First-principles data

According to HSE06, a Se_O center in α-Ga2O3 has a d_min(Se–Ga), q = 0 of 2.23 Å and a displacement of Se from the lattice site in charge state 0 of 0.12 Å.